Calculated properties

| Formula | Space group | System | Method | Remark | Result |
|---|---|---|---|---|---|
| cubic In2O3 | - | indium-site molybdenum complexed with oxygen-site carbon, charge +3, on the In site with 6 O at 2.18 Å, atom: C with 1 O at 1.34 Å, 1 Mo at 1.82 Å and 1 In at 2.44 Å, part of the defect | r2SCAN meta-GGA | - | C Bader charge q (ground state) -0.06 e |
| amorphous 2:1:3 indium-gallium-zinc oxide | - | O atom (bonded to 1 In, 1 Ga and 2 Zn; 3.02 Å from the defect) at an O vacancy with two H 3.6 and 3.9 Å away (charge +2; as one H on metal and a hydroxyl; the missing O was bonded to 1 In and 3 Zn; the metals nearest to the vacant site are Zn at 1.7 Å, Zn at 2.2 Å, Zn at 2.2 Å, In at 2.5 Å and Zn at 3.0 Å) | HSE06 on r2SCAN geometries | such values missed their lab check; a learned potential made the glass | ¹⁷O quadrupole coupling C_Q (eQV_zz/h) 4.20 MHz |
| 4H-SiC | P63mc | N on C's site next to Si on C's site, 4H polytype, charge 0, spin 1/2, on the hexagonal site of C and the quasi-cubic site of C, about Cs symmetry, nucleus: Si with 4 C at 1.88 Å, 4.92 Å from the atom with the most spin | HSE06 hybrid DFT | this charge is never the stable one; the isotropic part lacks core polarization | smallest-magnitude principal value of the ²⁹Si hyperfine tensor -35.4 MHz; ²⁹Si A-tensor principal component of second-largest magnitude -35.4 MHz; silicon-29 hyperfine interaction along the principal axis of strongest coupling -35.5 MHz |
| Pd 6-atom cluster on α-cristobalite SiO2(101) with 4.9 F per square nanometre | - | lowest-lying isomer found, unreacted with the support | DFT (PBEsol) | the same calculation in r2SCAN+rVV10 missed its lab check | formation energy per metal atom (reference: bulk metal) 2.10 eV; cohesive energy per atom of the adsorbed cluster, including its bonding to the surface, vs. free atoms (positive = bound) 2.35 eV; E_3 + E_3 − EN (adsorbed clusters, N the total number of atoms) 4.01 eV |